DFT results

We ran r2SCAN on RbVO2(SO4) [P2_12_12_1, no. 19] and found that its average electron effective mass is 1.50 m₀. When ordered PbBr1.5Cl0.5 [C2/m, no. 12] is calculated with r²SCAN+rVV10, the average electron effective mass is 0.76 m₀. We ran r²SCAN+rVV10 on BiCuP2Se6 [R-3, no. 148] and found that its average electron effective mass is 0.24 m₀. We ran r2SCAN on ErBiW2O9 [Pnma, no. 62] and found that its average electron effective mass is 1.60 m₀. When KSr2AcS4 [P2/m, no. 10] is calculated with r²SCAN+rVV10, the average electron effective mass is 0.50 m₀. We ran r²SCAN+rVV10 on K2S5 [P212121] and found that its average electron effective mass is 1.60 m₀. When Rb3Ac3PaSe8 [R-3m, no. 166] is calculated with r²SCAN+rVV10, the average electron effective mass is 6.60 m₀. When MgS2 [Pa-3, no. 205] is calculated with r2SCAN, the average electron effective mass is 0.88 m₀. When Na3MnIn3O8 [R-3m, no. 166] is calculated with r²SCAN+U, the average electron effective mass is 1.60 m₀. We ran r2SCAN on K2CdO2 [Pbcn, no. 60] and found that its average electron effective mass is 0.43 m₀. We ran r²SCAN+rVV10 on Na3TaSe3S [R3m, no. 160] and found that its average electron effective mass is 2.70 m₀. When Rb3KAu2As2 [Pm, no. 6] is calculated with r²SCAN+rVV10, the average electron effective mass is 0.35 m₀. When Ca3SiN3F [C2/c, no. 15] is calculated with r2SCAN, the average electron effective mass is 0.53 m₀. We ran r2SCAN on Rb3Na2ReO6 [C2/m, no. 12] and found that its average electron effective mass is 2.30 m₀. When BaDy2MnO5 [Pnma, no. 62] is calculated with r²SCAN+U, the average electron effective mass is 1.40 m₀. When Y2Co2O7 [R-3, no. 148] is calculated with r²SCAN+U, the average electron effective mass is 0.95 m₀.